DFT results

Al2GaN3, film, in (010) orientation,, around 14 Å thick, {110} surface in the parent cubic setting by HSE06@PBE -> calculated E_gap 3.6 eV